Simulation summary

cubic ZnS, S-site vacancy, net spin 1 μB at charge +1 and 0 μB at charge 0 by HSE06 + one-dimensional multiphonon theory (remark: one charge is never the lowest (negative U); one vibration describes it poorly; other routes probably dominate; such values missed their lab check badly, and real capture can be far faster) => hole capture cross section by direct multiphonon emission at 150 K for the defect in charge state 0 4.5e-15 cm², hole capture cross section by direct multiphonon emission at 450 K for the defect in charge state 0 1.6e-15 cm², Cp (300 K, direct multiphonon capture, defect charge q = 0 before capture) 2.7e-08 cm³/s, local Arrhenius activation energy of the cross-section for capturing a hole at charge 0, near 300 K -0.02 eV